Computed values

orthorhombic tetraindium triselenide (Pnnm, orthorhombic) | DFT-HSE06 | ΔH_f: -0.52 eV/atom
hexagonal Sc2AsSe (P63/mmc, hexagonal) | r2SCAN+rVV10 | shear modulus of elasticity: 61 GPa | Young modulus: 150 GPa
TaMn3Ni12 (P4/mmm) | DFT-r2SCAN | shear modulus of elasticity: 100 GPa | Young modulus: 255 GPa
tetragonal RbCd4Bi3 (103) (P4/mmm, tetragonal) | DFT-r2SCAN | specific surface energy: 0.25 J m⁻²
orthorhombic La2CuGa (Amm2, orthorhombic) | DFT-r2SCAN | 300 K resistivity of 8-nm-wide square nanowires calculated with the r²SCAN functional: 98.7 μΩ·cm
tetragonal Mg2CdZnO4 (I-42m, tetragonal) | DFT-r2SCAN | shear modulus of elasticity: 38 GPa | Young modulus: 102 GPa
orthorhombic Cu2CdSiSeS3 (Pmn21, orthorhombic) | DFT-r2SCAN | bulk elastic modulus: 77 GPa
orthorhombic CsCl3 (Pnma, orthorhombic) | DFT-HSE06 | computed bandgap energy: 4.24 eV
In7AlP8 (F-43m) | r2SCAN+rVV10 | computed E_P at the smallest direct gap: 12.82 eV
orthorhombic Y2AuTe (Cmcm, orthorhombic) | DFT-r2SCAN | crystal density: 7.80 g/cm³ | formation energy with respect to competing phases: 28 meV/atom | cohesive energy: 4.73 eV/atom | DOS at the Fermi level: 0.48 per eV per atom
monoclinic sodium hexatitanate (C2/m, monoclinic) | r2SCANh | net magnetization: 0.00 μB per atom
rhombohedral magnesium zirconate (R-3, rhombohedral) | DFT-HSE06 | total (electronic + ionic) dielectric constant: 15.1
Sn2O3 (R-3) | rev-vdW-DF2 | ΔH_f: -1.59 eV/atom
pseudowollastonite-type barium germanate (C2/c, monoclinic) | DFT-HSE06 | computed minimum vertical gap between the valence and conduction bands: 5.47 eV
orthorhombic Hf3GeC (021) (Cmcm, orthorhombic) | DFT-r2SCAN | specific surface energy: 2.33 J m⁻²
tetragonal ZnMo8O10 (I41md, tetragonal) | DFT-r2SCAN | net magnetization: 0.00 μB per atom
tetragonal RbBa2Ta3O10 (P4/mmm, tetragonal) | r2SCANh | computed minimum vertical gap between the valence and conduction bands: 3.69 eV | computed band gap with SOC: 3.31 eV | crystal density: 7.22 g/cm³ | formation energy with respect to competing phases: 12 meV/atom
trigonal Ta3Cr8Al (P3m1, trigonal) | DFT-r2SCAN | shear modulus of elasticity: 93 GPa | Young modulus: 246 GPa
orthorhombic SrGa2B2O7 (Cmcm, orthorhombic) | DFT-r2SCAN | net magnetization: 0.00 μB per atom
orthorhombic Ta5V (131) (Cmmm, orthorhombic) | DFT-r2SCAN | E_vac − E_F: 4.73 eV
cubic YTh3 (Pm-3m, cubic) | r2SCAN+rVV10 | spectral width of the hyperbolic region: 0.00 eV | C*: 4 | color coordinate L*: 89 | a* (+ red, − green): -4 | colour coordinate b*: -1 | lowest plasma energy E_p over electric-field directions: 4.97 eV
orthorhombic Ga5P3Te3 (Pmm2, orthorhombic) | DFT-r2SCAN | ΔH_f: -0.43 eV/atom
Bi3ScSe6 (P21/m) | Boltzmann equation in r2SCAN+rVV10 | Wigner coherence term as a fraction of the total lattice thermal conductivity at 300 K (r2SCAN, Boltzmann transport): 38.00 % | max/min LTC anisotropy at 300 K (DFT-r2SCAN + BTE): 2.42 | lattice thermal conductivity along the least conductive direction at 300 K (BTE, r2SCAN): 0.39 W/m·K | r2SCAN Boltzmann-equation mean phonon linewidth relative to frequency at 300 K: 6.20 % | average lattice thermal conductivity at 300 K from the Boltzmann transport equation with r2SCAN: 0.63 W/m·K
tetragonal PrNi2Sn2 (I4/mmm, tetragonal) | Meep, on r2SCAN | image contrast of the mask's dense lines: 92.2 % | reticle-induced offset in best focus between two pitches: 9.3 nm